DFT results

trigonal KNaHfCl6 [#163]
functional: r2SCAN+rVV10
V_zz(K): -0.02 ×10²¹ V/m²
potassium electric field gradient (EFG) asymmetry parameter: 0.00
modulus of the potassium nuclear quadrupole coupling e²Qq/h: 0.029 MHz
highest K NQR frequency: 0.015 MHz
V_zz(Na): 0.22 ×10²¹ V/m²
sodium electric field gradient (EFG) asymmetry parameter: 0.00